- MgAu4Zn2In (space group R-3m): DFT (r2SCAN) wavelength (dip in reflectance) 630 nm, reflectance (dip in reflectance) 77 %
- BaZnMo₂O₈ (space group P-3m1): DFT (r2SCAN) electron density of states mass 14 m_e, effective density of conduction states at 300 K 1.3e+21 per cm³, distance to the next conduction band 0.00 eV, hole mass 2.8 m_e, hole density of states mass 8.3 m_e, effective density of valence states at 300 K 6e+20 per cm³
- Na₃SmEr₂Te₆ (space group C2/m): r2SCAN+rVV10 shifted to the HSE06 gap refractive index at 589 nm (perpendicular to the ab plane) 2.73, refractive index at 589 nm (along b) 3.05, refractive index at 589 nm (along a) 3.05
- Rb₂LiCrBr₆ (space group P-3m1): r2SCAN+U+rVV10 electron mass (in the ab plane) 1.9 m_e